r²SCAN run on BaMgAgGe2 in No. 119 finished: phonon energy at which the cumulative resistivity at 77 K reaches 50% of its total = 12 meV
r²SCAN run on NiAs-type IrSn in No. 194 finished: phonon energy at which the cumulative resistivity at 77 K reaches 50% of its total = 8.1 meV
r²SCAN run on Zr2Al3 in Fdd2 finished: phonon energy at which the cumulative resistivity at 77 K reaches 50% of its total = 16 meV
r²SCAN run on CaAu4Cd2 in No. 139 finished: phonon energy at which the cumulative resistivity at 77 K reaches 50% of its total = 6.6 meV
PBEsol with spin–orbit coupling run on breithauptite (nickel antimonide) in No. 194 finished: phonon energy at which the cumulative resistivity at 77 K reaches 50% of its total = 12 meV
r²SCAN run on NdPd2Si in No. 62 finished: phonon energy at which the cumulative resistivity at 77 K reaches 50% of its total = 9.2 meV
r²SCAN run on YAg2 in No. 139 finished: phonon energy at which the cumulative resistivity at 77 K reaches 50% of its total = 10 meV
PBEsol with spin–orbit coupling run on Ca3Ir4Si4 in No. 217 finished: phonon energy at which the cumulative resistivity at 77 K reaches 50% of its total = 12 meV
r²SCAN run on SrCo2Al9 in P6/mmm finished: phonon energy at which the cumulative resistivity at 77 K reaches 50% of its total = 14 meV
PBEsol with spin–orbit coupling run on Pd4Au3In in I4/mmm finished: phonon energy at which the cumulative resistivity at 77 K reaches 50% of its total = 11 meV
r²SCAN run on PdIn in Pm-3m finished: phonon energy at which the cumulative resistivity at 77 K reaches 50% of its total = 7.6 meV
r²SCAN run on ZrCuSi2 in No. 129 finished: phonon energy at which the cumulative resistivity at 77 K reaches 50% of its total = 21 meV